compound & symmetry & system & method & remark & result \\
\hline
ordered CdS0.5Se0.5 & #156 & As-on-Se substitution, biaxial ε∥ = -2.4% on (0001), 11.1% As & PBE & doubtful: the moment doesn't fit the electron count, so bands are partly filled on this k-mesh & calculated widest gap near the Fermi level 0.332 eV; calculated gap between filled and empty levels 0.000 eV \\
ordered In0.5Al0.25Ga0.25S0.5Se0.5 & #6 & - & r2SCAN+D4 & doubtful: it includes the strain energy of another functional's geometry & formation energy -0.75 eV/atom \\
Sc3In2AlN6 & #12 & - & PET-MAD-S 1.6 (machine-learned potential) & - & shear modulus (Hill average) 134.9 GPa; Young's modulus (Hill average) 330.2 GPa \\
ordered Mg0.5Zn0.5Cl2 & #12 & atomically thin sheet, 1 monolayer & HSE06@PBE & - & calculated smallest direct gap 6.143 eV \\
Li4C2PN3 & #38 & - & HSE06@PBE & - & calculated smallest direct gap 2.966 eV \\
(001)-oriented B20 cobalt monogermanide surface & #198 & 7.0 Å thick layer & SevenNet-0 (machine-learned potential) & - & surface energy 0.97 J/m2 \\
ordered Li2MgSi0.5Ge0.5O4 & #6 & - & PBEsol & - & mean distance from Mg to its 4 nearest neighbours 1.979 Å \\
HfRh3 & Pm-3m & (111) surface, 4.5 Å film & PBE & - & mean distance to the nearest neighbour 2.647 Å; distance between the film's outermost nuclei 2.146 Å; shortest distance between two atoms 2.647 Å \\
ordered BiSbS1.5Te1.5 & - & atomically thin sheet & r2SCAN & doubtful & ionization energy 6.25 eV \\
Si7C3Ge4 & #160 & P-on-Ge substitution (next to 4 Si), x_P = 25% & PBE+D3 & - & density of states within about 0.4 eV of the Fermi level 0.181 states/eV per atom \\
ordered Hf0.5Ti0.5O2 & #13 & - & r2SCAN & - & volume 12.7 Å³/atom \\
In4AlAs5 & Cm & neutral As vacancy (site 3 of 5), 30-atom cell & PBEsol & - & calculated gap between filled and empty levels 0.000 eV \\
ordered PbSe0.75S0.25 & - & atomically thin sheet & LDA & doubtful: it includes the strain energy of another functional's geometry & energy of mixing from PbSe and PbS as such sheets 7.433 meV/atom \\
PdSeS & P212121 & neutral S vacancy, 24-atom cell & PBEsol & - & mean outward shift of the defect site's first shell of neighbours -0.119 Å; largest shift of a host atom 0.456 Å \\
ordered Si0.625Ge0.375 & #8 & - & r2SCAN & - & formation energy 0.09 eV/atom \\
(010)-oriented NiCu5 surface & #12 & 7.5 Å thick layer & PBEsol & - & surface energy 1.96 J/m2 \\